Ti (P6/mmm)
functional: PW91
remark: doubtful: it includes the strain energy of another functional's geometry
structural energy difference ΔE relative to the hcp phase: -5.99 meV/atom